Computed values

formula; symmetry; method; result
MnNbS4; C2/m; r2SCAN+rVV10; "site-projected magnetic moment of Mn 3.41 Bohr magnetons; site-projected magnetic moment of Nb 0.23 Bohr magnetons"
Sr2NiZn3; Pmm2; r2SCAN; "wavelength at the reflectance minimum 420 nm; reflectance at the dip 55 %"
Tl3Sn2TaS6; C2/m; r2SCAN+rVV10; "per-atom electron population of the occupied Ta(5d) states 3.6; per-atom electron population of the occupied S(3p) states 4.6; S 3p-band center vs. VBM (occupied states) -3.68 eV"
La3SnN2; Pmmn; HSE06; calculated energy band gap 0.00 eV
LuNi4P2; P42/mnm; r2SCAN; "small-sphere absorption in water over the 400–700 nm range 21 μm²/μm³; small-sphere absorption in water over the 700–1350 nm range 6.3 μm²/μm³"
Cs2SiOS2; P-1; r2SCAN+SOC; "spin splitting ΔE_VB 0.00 meV; valence-band spin-splitting coefficient α 0.00 eV Å; CB spin splitting 0.00 meV; conduction band spin splitting parameter α_c 0.00 eV Å"
BaUHfS6; P-31c; HSE06; "calculated E_g^dir 2.30 eV; calculated band gap in the presence of spin-orbit coupling 1.98 eV; calculated minimum direct band gap with spin-orbit coupling 1.98 eV"
Cs3CeSc2S6; C2/m; r2SCAN+rVV10; "per-atom electron population of the occupied S(3p) states 4.9; S 3p-band center vs. VBM (occupied states) -3.36 eV"